We ran DFT (r2SCAN) on tetragonal Ti₂Cu₂Sr₄O₁₁ [I4/mmm, #139] and found that its density is 5.41 g/cm³, its energy above competing phases is 73 meV/atom, its cohesive energy is 5.54 eV/atom and its states at Fermi level is 0.13 per eV per atom.
We ran r2SCAN+rVV10 on rhombohedral Bi₂CdK₄ [R3̄m, #166] and found that its density is 3.55 g/cm³, its energy above competing phases is 17 meV/atom and its cohesive energy is 1.90 eV/atom.
When tetragonal SnZrTe [P4/nmm, #129] is calculated with r2SCAN+rVV10, the density is 7.68 g/cm³, the energy above competing phases is -51 meV/atom, the cohesive energy is 4.77 eV/atom and the states at Fermi level is 0.20 per eV per atom. Measurements on it find a density of 7.826 g/cm³ (tetragonal, calculated from X-ray cell).
We ran DFT (r2SCAN) on Hf4CuP4 [P-6m2] and found that its density is 9.86 g/cm³, its cohesive energy is 5.95 eV/atom and its states at Fermi level is 0.31 per eV per atom.
We ran DFT (r2SCAN) on tetragonal PdThAsN [P4/nmm, #129] and found that its density is 9.65 g/cm³, its energy above competing phases is -80 meV/atom, its cohesive energy is 5.74 eV/atom and its states at Fermi level is 0.39 per eV per atom.
When FeSe2 [Cmce] is calculated with DFT (r2SCAN), the density is 4.10 g/cm³ and the cohesive energy is 3.47 eV/atom. When FeSe2 (Pnnm) is measured, the density is 7.134 g/cm³ (300 K).
When RhBi3 [Pnma] is calculated with DFT (r2SCAN), the density is 10.92 g/cm³, the energy above competing phases is 54 meV/atom, the cohesive energy is 3.19 eV/atom and the states at Fermi level is 0.53 per eV per atom. When RhBi3 (Pnma) is measured, the density is 11.34 g/cm³ (powder, 293 K, annealed at 250 C, immersion in CCl4).
When monoclinic Ni₇V₂Si [C2/m, #12] is calculated with DFT (PBE), the density is 7.99 g/cm³, the energy above competing phases is 23 meV/atom, the cohesive energy is 5.18 eV/atom and the states at Fermi level is 0.59 per eV per atom.